Simulation summary

[r²SCAN+rVV10] PbTiO3 perovskite, Pm phase under (110) epitaxial strain of -2% (remark: not checked against measurements): energy of the strained cell relative to the stress-free cell = 26.6 meV per formula unit, mean in-plane stress (positive for tension) = -2.7 GPa
[HSE06 ΔSCF on r²SCAN+rVV10 geometries] (101) surface of α-cristobalite SiO2 with a single-silanol density of 4.9 nm⁻², surface O atom (bonded to Si, and to Mo of the adsorbate; 0.4 Å below the adsorbate-free surface's top heavy atom) beside the adsorbed product of the step O-H* + Mo(NMe2)4 → O-Mo(NMe2)3* + HNMe2, adsorbed at a surface density of 0.61 × 10¹⁴ per cm² (remark: its lab check passed, but had no case like this; the product may have lower forms): binding energy E_b of the oxygen 1s level with respect to the vacuum level of the surface without adsorbates (calibrated to one measured line) = 536.42 eV, E_B(O 1s) − E_B(substrate O 1s) = -1.53 eV
[rev-vdW-DF2] C2H5 on CO-precovered Mo(110) (10.7 CO/nm²), surface cell area 1.12 nm²: smallest bond length between C of the adsorbate and Mo of the surface = 2.34 Å, smallest bond length between H of the adsorbate and Mo of the surface = 2.00 Å, longest C–H bond in the adsorbed species = 1.16 Å, C–C bond distance in the adsorbate = 1.52 Å
[binary-encounter-Bethe (BEB) theory on G0W0 levels//ωB97X-D3(BJ)] gaseous LuF2, name: lutetium difluoride (remark: not checked against measurements): electron-impact ionization rate constant (Maxwellian EEDF, T_e = 2 eV) = 4.8e-16 m³/s, electron-impact ionization rate constant (Maxwellian EEDF, T_e = 3 eV) = 2.3e-15 m³/s, electron-impact ionization rate constant (Maxwellian EEDF, T_e = 5 eV) = 1.1e-14 m³/s, electron-impact ionization rate constant (Maxwellian EEDF, T_e = 10 eV) = 4.6e-14 m³/s
[r²SCAN+rVV10] hydrogen-terminated germanium (111) with one Ge-H bond per top-layer atom, etch step (*Ge)SiF3 + HF(g) + H2O(g) → *GeH + H2O(g) + SiF4(g) (HF breaking the last Si-Ge back bond, with H2O as the proton's relay), 1.25 nm² surface cell (remark: its k-points omit Γ, so the gap may be too wide; other bonds change too): top of the slab's occupied states relative to vacuum at the end of the step, with any evolved gas removed = -4.69 eV, bottom of the slab's unoccupied states relative to vacuum at the end of the step, with any evolved gas removed = -3.20 eV
[PBE0-D3(BJ)//ωB97X-D3(BJ)] gas-phase dissociation YCp2Br → YCpBr + Cp (remark: not checked against measurements): bond strength (BDE, 0 K) = 4.46 eV
[rev-vdW-DF2] bare rutile GeO2(110), ordered monolayer of the amine C10H6F17N (R-NH2 → RNH2*, R = 1H,1H,2H,2H-perfluorodecyl) (remark: this kind of calculation missed its lab check; sensitive to the slab's thickness): energetically most favorable coverage on a per-molecule basis (out of 2.24, 2.8 and 3.74) = 2.24 molecules/nm²
[LAK on r²SCAN geometries] amorphous InZnO_x (In/Zn = 1/3), O atom (bonded to 1 In and 3 Zn; 3.88 Å from the defect) at an O vacancy holding one H (charge +1; as H on metal; the missing O was bonded to 1 In and 3 Zn; nearest metals Zn at 1.7 Å, Zn at 2.2 Å, In at 2.2 Å, Zn at 2.5 Å and Zn at 3.2 Å) (remark: such values missed their lab check; a learned potential made the glass): ¹⁷O C_Q = -2.01 MHz